{"compound": "Fe3LaO9Sr2", "space_group": "P-3c1", "method": "r2SCAN+U", "net spin moment [μB per atom]": 0.00}
{"compound": "CrInS5Zn2", "space_group": "Cm", "method": "r2SCAN+rVV10", "net spin moment [μB per atom]": 0.00}
{"compound": "HfFeSi", "space_group": "P-62m", "method": "r²SCAN", "net spin moment [μB per atom]": 0.00}
{"compound": "Mo3O5", "space_group": "P21/c", "method": "r2SCAN+U", "net spin moment [μB per atom]": 0.00}